Calculated properties

Task: estimate the DFT-PBEsol result for Heusler Co2MnSi [Fm-3m, cubic] (under biaxial strain of +2% in the (111) plane).
Answer: lattice constant a 5.614 Å, density 7.545 g/cm³, mean distance to the nearest neighbour 2.376 Å, shortest distance from Mn to its first shell of neighbours 2.391 Å, longest distance from Mn to its first shell of neighbours 2.444 Å and strain normal to the (111) plane -1.092 %
Measurements on unstrained Co2MnSi (L21 full Heusler, Fm-3m) find a = 5.656 Å.

Q: What does optPBE-vdW give for AlNiRu2 [Fm-3m, cubic]?
A: The density of states within about 0.2 eV of the Fermi level is 1.193 states/eV per atom, the mean Fermi velocity is 2.619 10⁵ m/s, the shear modulus (Hill average) is 93.16 GPa, the Young's modulus (Hill average) is 244.5 GPa, the elastic constant C11 is 273.0 GPa and the elastic constant C12 is 189.4 GPa.

Task: estimate the rSCAN result for PdMn [P4/mmm, tetragonal] (uniaxially strained by +0.75% along [001]).
Answer: net magnetic moment 0.00 μB per atom

Q: What does rev-vdW-DF2 give for SiF2O3S2 [P3121]?
A: The hole mass (harmonic mean over directions) is 3.131 m_e.

Q: What does EAM (force field) give for Ni4PdCo [C2/m, monoclinic] (uniaxially strained by +1.5% along [100])?
A: The volume is 11.7 Å³ per atom.

Task: estimate the DFT-PBEsol result for In3Sc5 [P63/mcm, hexagonal].
Answer: formation energy -0.40 eV per atom

Q: What does DFT (r2SCAN) give for ordered CdS0.25Se0.5Te0.25 [R3m, rhombohedral]?
A: The mean electron effective mass is 0.09 electron masses.

Task: estimate the LDA+SOC result for SnFe2 [P-3m1, trigonal].
Answer: net magnetic moment 1.51 μB per atom

Q: What does PBE0 give for Au2MgSiTe4 [I-42m, tetragonal]?
A: The calculated band gap is 1.29 eV.

Task: estimate the optB86b-vdW result for FeCoSn4 [I422].
Answer: net magnetic moment 0.13 μB per atom

Q: What does MACE-MPA-0 (machine-learned potential) give for GaNiPdHf [F-43m, cubic]?
A: The elastic constant C11 is 148.1 GPa, the elastic constant C12 is 153.3 GPa and the elastic constant C44 is 28.32 GPa.

Q: What does rev-vdW-DF2 give for ordered ZrSnS2.5Se1.5 [P3m1, trigonal] (pressure: 4 GPa)?
A: The calculated smallest direct gap is 1.004 eV.

Task: estimate the MACE-MPA-0 (machine-learned potential) result for ordered Cs0.5Rb1.5PdH4 [P-4, tetragonal].
Answer: volume 22.2 Å³ per atom

Q: What does optPBE-vdW give for PdIr4Nb5 [P4/mmm, tetragonal]?
A: The formation energy is -0.52 eV per atom.

Task: estimate the PET-OMat-S (machine-learned potential) result for Ga4AuAgPt2 [Pm, monoclinic] (under biaxial strain of +1% in the (010) plane).
Answer: volume 17.4 Å³ per atom

Task: estimate the DD-r2SCANH result for C10H8N2Se2 [P21/c, monoclinic].
Answer: calculated smallest direct gap 4.420 eV